Pb₆S₅Se (010) (C2/m, no. 12), 12.6 Å film by RPBE => E_vac − E_CBM 3.26 eV
Pd, (311) slab, about 10 Å thick, with Fe for the outermost Pd by DFT-PBE => density of electronic states g(E) within roughly 0.2 eV on either side of the Fermi level 1.083 states/eV per atom, spin polarization ratio near the Fermi energy -47.42 %, maximum site-projected spin moment 3.230 μB
beta-GaSe (P6₃/mmc, no. 194), 2D slab, 1 layer by PBE+D3(BJ) => E_vac − E_CBM 3.79 eV [lab value: GaSe (phase not stated): electron affinity = 3.35 eV]
InGaTe2 (P-6m2), Pb substituting for In, 1 in 8 by PBE+D3(BJ) (remark: doubtful: the moment doesn't fit the electron count, so bands are partly filled on this k-mesh) => total magnetic moment per cell 0.556 μB, maximum site-projected spin moment 0.050 μB
ordered Hg₀.₅Cd₀.₅S₀.₅Te₀.₅ (R3m, no. 160) by DFT-r2SCAN => cell length a 4.408 Å, c-axis lattice parameter 21.65 Å, D_calc 6.464 g/cm^3, average nearest-neighbour interatomic distance 2.638 Å, shortest interatomic distance 2.568 Å
Ti₄Ta₂NbMoC₈ (Pm, no. 6) by PET-OMAD-S (machine-learned potential) => B0 264 GPa
YTiSi (P4/nmm, no. 129), neutral Hᵢ, 24-atom cell by DFT-r2SCAN => density of electronic states g(E) within roughly 0.4 eV on either side of the Fermi level 0.595 states/eV per atom, spin polarization ratio near the Fermi energy -9.40 %, maximum site-projected spin moment 0.732 μB
ordered Ga₀.₅Al₀.₅P (P4̄m2, no. 115) by GFN1-xTB (tight binding) => C44 47.46 GPa, Poisson's ratio νH in the Hill approximation 0.271, vL (polycrystal) 6.299 km s⁻¹, speed of sound (shear waves, polycrystal) 3.531 km s⁻¹, Debye temperature derived from elastic moduli 418.1 K
ordered In₂S₁.₅Te₁.₅ (Cm, no. 8) by PET-OMat-S+D3(BJ) (machine-learned potential) => G_VRH 12.01 GPa, modulus of elasticity (Hill average) 31.55 GPa
InGa3AlAs5 (Imm2) by DFT-PBE => mean atomic volume 25.1 A^3/atom
ordered Ba₀.₅Sr₀.₅Hf₀.₅Zr₀.₅O₃ (I4̄, no. 82), Sb_Zr, 1 in 4 by DFT-PBEsol (remark: doubtful: the moment doesn't fit the electron count, so bands are partly filled on this k-mesh) => total magnetic moment per cell 0.778 μB, maximum site-projected spin moment 0.402 μB
TiAl (112̄0) (P6̄m2, no. 187), 5.8 Å film by DFT-PBE => density of electronic states g(E) within roughly 0.2 eV on either side of the Fermi level 0.710 states/eV per atom